We ran LDA on SbI3Cl8 (P-1) (remark: doubtful: it includes the strain energy of another functional's geometry) and found that its energy of formation is -0.7 eV/atom. We ran r2SCAN on AgNiAl intermetallic (I4mm, no. 107) and found that its density of states within about 0.4 eV of the Fermi level is 0.386 states/eV per atom. When TaWO₄ (tantalum tungsten oxide) (I4₁md, no. 109) is calculated with SevenNet-0 (machine-learned potential) (remark: doubtful: it relaxed to a cell whose proportions differ from the given one's by over 8%), the volume is 13 Å³/atom. We ran PBEsol on TlInS₂-III(112̄0) surface (7.7 Å thin film) and found that its mean distance to the nearest neighbour is 2.654 Å, its distance between the film's outermost nuclei is 6.479 Å and its shortest distance between two atoms is 2.478 Å. When a sheet of Sb2Te3 (R-3m) (1 layer) is calculated with PBEsol+D3(BJ), the electron affinity is 4.2 eV. We ran LDA on the (110) surface of KMnFeAs₂ (potassium manganese iron arsenide) (Cmme, no. 67) (7.3 Å thin film) and found that its density of states within about 0.2 eV of the Fermi level is 0.759 states/eV per atom, its spin polarisation near the Fermi level is -62.36 % and its largest spin moment on one atom is 2.780 μB. We ran PBE on the (001) surface of Ti₂Ag intermetallic (I4/mmm, no. 139) (11.8 Å thin film) and found that its surface energy is 3.0 J/m2. When AgGaNBr(112̄0) surface (R3m, no. 160) (8.3 Å thin film) is calculated with PET-OMat-S (machine-learned potential), the surface energy is 0.2 J/m2. We ran PBEsol on the (001) surface of PtSnS (platinum tin sulfide) (P2₁3, no. 198) (9.2 Å thin film) and found that its mean distance to the nearest neighbour is 2.400 Å, its distance between the film's outermost nuclei is 7.445 Å and its shortest distance between two atoms is 2.280 Å. We ran PET-MAD-S 1.6 (machine-learned potential) on Ga₂AlP₃ (gallium aluminum phosphide) (P3m1, no. 156) and found that its volume is 20 Å³/atom. When m-ZrO₂(010) surface (10.4 Å thin film) is calculated with LDA (remark: doubtful: it includes the strain energy of another functional's geometry), the surface energy is 2.7 J/m2. As measured, ZrO2 (monoclinic, P21/c) has a mean surface energy of 1.9 J/m² (surface enthalpy, derived from experimental data). When a neutral missing N atom (site 3 of 8) in SiGe₅N₈ (Pm, no. 6) (periodic cell with 28 atoms) is calculated with PBE+D3(BJ), the calculated widest gap near the Fermi level is 0.530 eV and the calculated gap between filled and empty levels is 0.000 eV.